Calculated properties

WC gives W3Mo5 (Fmmm) an E_form of 0.00 eV/atom.
r2SCAN+SOC gives BaSrPt2As2 (P-3m1) an E_form of -1.12 eV/atom.
AM05 gives TiPtCuAl (F-43m) an E_form of -0.71 eV/atom.
RPA@r2SCAN predicts that magnesium cyanamide (R-3m) has an E_form of -0.67 eV/atom. When it is measured, the formation enthalpy is -61 kcal/mol (298 K).
DFT (LDA) gives Ta3Ge4Si2 (C222) (remark: doubtful: it includes the strain energy of another functional's geometry) an E_form of -0.36 eV/atom.
rev-vdW-DF2 gives Mg2In2S3Te2 (P-3m1) an E_form of -0.86 eV/atom.
r2SCAN-L predicts that CaScCu2Ge2 (P-3m1) has an E_form of -0.58 eV/atom.
hybrid DFT (HSE06) predicts that NbWSi (Fmmm) has an E_form of -0.41 eV/atom.
RPA@r2SCAN gives In2GaN3 (P3m1) an E_form of -0.16 eV/atom.
DFT (r2SCAN) predicts that KSnAs (P3m1) has an E_form of -0.49 eV/atom.
DFT (PBEsol) gives Zr3Cu2 (I4/mmm) an E_form of -0.10 eV/atom.
DFT (LDA) predicts that Zr2TiSSe5 (Cm) has an E_form of -1.37 eV/atom.
DFT (PBEsol) predicts that MgW2Si2 (P4/mbm) has an E_form of -0.11 eV/atom.
PET-MAD-S 1.6 (machine-learned potential) predicts that NbRu2Cu (Fm-3m) has an E_form of -0.12 eV/atom.
DFT (PBEsol) predicts that Li2SnGeS4 (Cm) has an E_form of -0.81 eV/atom.
DFT (PBEsol) gives Si3GeC4 (P-43m) an E_form of -0.11 eV/atom.
PET-OMat-S (machine-learned potential) gives ZnSnS2 (Pmc21) (remark: doubtful: it includes the strain energy of another functional's geometry) an E_form of -0.48 eV/atom.
DFT (r2SCAN) predicts that MgHfCu4 (F-43m) has an E_form of -0.15 eV/atom.
mBEEF predicts that CsKS (F-43m) has an E_form of -1.18 eV/atom.
rev-vdW-DF2 gives Mg2ZrTi (P4mm) an E_form of 0.03 eV/atom.
DFT (r2SCAN) predicts that Cs2KBr3 (P-3m1) has an E_form of -2.09 eV/atom.
DFT (PBEsol) predicts that Mn2FePb (P4/mmm) has an E_form of 0.46 eV/atom.
MACE-MPA-0 (machine-learned potential) gives TaAsO5 (P4/nmm) an E_form of -2.19 eV/atom.
rVV10 gives Sn3Se2Te4 (P-3m1) an E_form of -0.16 eV/atom.